Simulation summary

| Compound | Symmetry | Case | Method | Remark | Result |
|---|---|---|---|---|---|
| Au2O3Br | R-3m | - | WC | doubtful | electronic DOS in a window of about ±0.4 eV centered on the Fermi energy 0.793 states/eV per atom |
| TaMo₅N₆ | C2/m | (001) biaxial strain, ε = +3% | PBE | - | electronic DOS in a window of about ±0.4 eV centered on the Fermi energy 0.428 states/eV per atom |
| CoFe₂O₄ | Fd3̄m | under an applied pressure of 5 GPa | optB86b-vdW | - | electronic DOS in a window of about ±0.4 eV centered on the Fermi energy 0.787 states/eV per atom; spin polarization near the Fermi level -88.75 %; highest spin moment of any atom 2.226 μ_B |
| HfZr₂TiSe₈ | Pmm2 | - | PBEsol | - | electronic DOS in a window of about ±0.4 eV centered on the Fermi energy 0.491 states/eV per atom; spin polarization near the Fermi level 27.52 %; highest spin moment of any atom 0.446 μ_B |